When LiNbSe3 (space group R-3) is calculated with PBEsol (remark: doubtful), the mean electronic relative permittivity is 21.16 and the long-wavelength refractive index (mean over directions) is 4.600.

When Ta2As2SO (space group P-1) is calculated with BEEF-vdW, the density of states within about 0.4 eV of the Fermi level is 0.383 states/eV per atom.

We ran r2SCAN on Zr2TiRh3 (space group Immm) and found that its lattice constant a is 3.185 Å, its lattice constant b is 4.343 Å, its lattice constant c is 14.75 Å, its density is 8.773 g/cm³, its mean distance to the nearest neighbour is 2.658 Å and its shortest distance from Ti to its first shell of neighbours is 2.593 Å.

We ran r2SCAN on Co2HfSi2 (space group I4/mmm) (+1% uniaxial strain along [110]) and found that its density of states within about 0.2 eV of the Fermi level is 0.451 states/eV per atom, its energy relative to the unstrained cell is 1.387 meV/atom and its uniaxial stress, positive in tension is 3.205 GPa.